According to HSE06 hybrid DFT, Cu2SnS3 (space group Cc) has a theoretical band gap of 0.58 eV.